DFT results

Task: estimate the ωB97M-V/C-PCM//B3LYP-D4 with no outer waters result for the aqueous half-reaction [AsO<sub>3</sub>(C<sub>6</sub>H<sub>5</sub>O<sub>2</sub>)]²⁻ + 2 H⁺ + 2 e⁻ → [AsO(C<sub>6</sub>H<sub>4</sub>O<sub>2</sub>)(OH)]²⁻ + H<sub>2</sub>O (ligand, in any protonation state: catecholate) (remark: the same calculation in ωB97M-V/SMD missed its lab check).
Answer: E⁰ vs. standard hydrogen electrode 0.25 V

Q: What does DD-r2SCAN give for Cu on B's site in cubic BAs (space group F-43m) (in its lowest form at each charge) (remark: not checked against measurements)?
A: The relaxation volume of the defect with charge -1, electron chemical potential at the VBM is 11.2 Å3, the relaxation volume at charge -1, Fermi level at the bottom of the conduction band is 12.2 Å3, the biaxial strain coefficient of the defect formation energy ((001) plane, tensile positive), lowest value over all orientations, charge state -1, Fermi energy at the valence-band edge is -235 meV/%, the largest (most positive) strain derivative of the formation energy among defect orientations, (001) biaxial tension, charge state -1, Fermi level at the valence band maximum is -116 meV/%, the dE_f/dε for uniaxial stress ∥ [110] (ε > 0 in tension, q = -1, E<sub>F</sub> = E<sub>VBM</sub>, min. over orientations) is -116 meV/% and the upper limit over orientations of the formation energy vs. tensile strain slope, uniaxial stress along [110], charge -1, Fermi energy at the valence band edge is -57 meV/%.

Task: estimate the rev-vdW-DF2 result for an ordered monolayer of the carboxylic acid C5H10O2 (R-COOH → RCOO* + ½ H2, R = butyl) on clean Pd(111) single-crystal surface (grafting density 3.81 molecules/nm², 1 per simulation cell) (remark: r2SCAN+rVV10's magnetism here may be an artefact).
Answer: N<sub>gauche</sub> in the tails 0 per cell, average number of bonds to the surface 2 per molecule and mean bonding distance between oxygen in the molecule and palladium in the surface 2.10 Å

Q: What does LAK on r2SCAN geometries give for an O atom (bonded to 1 Ga and 3 Zn; 2.62 Å from the defect) at interstitial H (charge -1; as a hydroxyl; nearest metals Zn at 2.3 Å, Zn at 2.4 Å, Zn at 2.5 Å, Ga at 2.5 Å and Zn at 2.7 Å) in amorphous Ga-Zn mixed oxide with a molar Ga-to-Zn ratio of 1:5 (remark: such values missed their lab check; a learned potential made the glass; metals trap two of the electrons, and in HSE06 such forms are almost never as stable as charge +1; includes a lasting rearrangement of the glass)?
A: The C_Q(¹⁷O) is -3.04 MHz.

Q: What does PBEsol give for polar Pca2₁ ZrO<sub>2</sub> containing Lu on 6.25% of cation sites together with compensating O-site vacancies on 1.56% of O sites ((111) film, equibiaxial strain 0%, one SQS realization (Zr<sub>30</sub>Lu<sub>2</sub>O<sub>63</sub>), lowest unconstrained path found for polarization switching in 32 f.u.) (remark: not checked against measurements)?
A: The barrier height for polarization switching is 27.9 meV per formula unit.

Task: estimate the PBEsol on HSE06 geometries result for Be on Si's site in 4H-SiC (space group P63mc) (4H polytype, charge -1, spin 1/2, on the hexagonal site of Si, about Cs symmetry, nucleus: Si with 4 C at 1.86 to 1.90 Å, 1.86 Å from the atom with the most spin).
Answer: spin density integrated over the atom's Voronoi cell 0.007 electrons

Task: estimate the r2SCAN+rVV10//rev-vdW-DF2 result for the reaction Rh(Me-amd)(CO)2(g) → Rh(s) + CH3NC(CH3)NCH2(g) + 2 CO(g) + 1/2 H2(g) (Me-amd: N,N'-dimethylacetamidinate) (remark: this method missed its lab check, putting depositions too far uphill).
Answer: reaction energy (electronic) 2.68 eV, reaction Gibbs energy at 200 °C with all gaseous species at partial pressures of 1 bar 0.76 eV, reaction Gibbs energy at 300 °C with all gaseous species at partial pressures of 1 bar 0.41 eV and reaction Gibbs energy at 400 °C with all gaseous species at partial pressures of 1 bar 0.07 eV

Q: What does rev-vdW-DF2 give for an ordered monolayer of the amine C4H11N (R-NH2 → RNH2*, R = butyl) on clean Ta(110) single-crystal surface (grafting density 5.21 molecules/nm², 2 per simulation cell)?
A: The N<sub>gauche</sub> in the tails is 0 per cell, the average number of bonds to the surface is 1 per molecule and the mean bonding distance between nitrogen in the molecule and tantalum in the surface is 2.33 Å.

Task: estimate the HSE06 result for a Cr dopant on an Al site (Cr<sub>Al</sub>) in ordered In<sub>0.25</sub>Al<sub>0.75</sub>P (space group No. 215) (ordered alloy) (remark: this method missed its lab check on levels).
Answer: zero-phonon line (ZPL) for hole capture at q = -1 1.27 eV, lattice reorganization energy λ (h⁺ capture, initial q = -1) 0.21 eV, ⟨ħω⟩ (h⁺ capture, initial q = -1) 36 meV, lower bound on the electron–phonon coupling strength (Huang–Rhys S) for hole capture at defect charge -1 5.7, classical hole capture barrier (q = -1) 1.37 eV and PL peak position for radiative hole capture by the -1 charge state 1.06 eV

Q: What does r2SCAN give for an In atom (bonded to 5 O at 2.12 to 2.21 Å) in amorphous In-Ga oxide (In:Ga = 1:2) (defect-free, quenched sample 8) (remark: such values missed their lab check, which had only other elements; a learned potential made the glass)?
A: The nuclear quadrupole interaction constant C_Q(¹¹⁵In) is -172 MHz and the quadrupole asymmetry parameter η is 0.84.

Task: estimate the HSE06 ΔSCF on r2SCAN geometries result for a B dopant on a Ga site next to a Mg dopant on a Ga site (B<sub>Ga</sub>–Mg<sub>Ga</sub>) in zinc-blende AsGa (space group No. 216) (charge -1, atom: As with 1 B at 2.13 Å, 2 Ga at 2.46 Å and 1 Mg at 2.56 Å, 2.1 Å from the defect) (remark: such values missed their lab check; one k-point can split like atoms by about 0.3 eV).
Answer: As 3d core-level shift (CLS) referenced to the ideal bulk crystal -0.44 eV

Task: estimate the HSE06 on r2SCAN geometries result for an O atom (bonded to 1 In, 1 Ga and 1 Zn; 2.02 Å from the defect) at interstitial H (charge -1; as a hydroxyl; nearest metals Ga at 2.3 Å, Zn at 2.5 Å, Zn at 2.8 Å, Ga at 2.9 Å and In at 2.9 Å) in amorphous In-Ga-Zn-O (In:Ga:Zn = 2:3:1) (remark: such values missed their lab check; a learned potential made the glass; it may ionize in a larger cell; metals trap two of the electrons, and in HSE06 such forms are almost never as stable as charge +1).
Answer: C_Q(¹⁷O) 4.43 MHz